Computed values

- a free-standing (001) film of 6 cation layers cut from polar orthorhombic (Pca21) ZrO2, polar axis c, 1×2 cell, with 2 × (OH⁻ added on the positive face and H⁺ added on the negative face), doped with 2 La for Zr and 1 O vacancy per 53 Å² cell, dopants in the outermost cation layer at the polarization's negative face: r²SCAN on r²SCAN+rVV10 geometries (remark: not checked against measurements) La dopant formation energy with hexagonal La2O3 as source and monoclinic ZrO2 as sink -0.725 eV per La
- free-standing HfO2 slab (parent phase: monoclinic P21/c, orientation: (111), cation layers: 6), clean surfaces, 1 substitutional La_Hf and 1 H interstitial in a 49 Å² lateral cell, dopants in the outermost cation layer: r²SCAN on r²SCAN+rVV10 geometries (remark: not checked against measurements) ΔE_sol (host + hexagonal La2O3 + H2O → doped host + monoclinic HfO2) -1.907 eV per La, vacuum-level offset of the doped film minus that of the undoped film (dopant-side face relative to the opposite face) -0.99 eV